Computed values

Formula, Space group, Method, Theoretical bandgap energy [eV]
AgCuCdSiS4, Pc, DD-r2SCANH with spin-orbit coupling, 2.49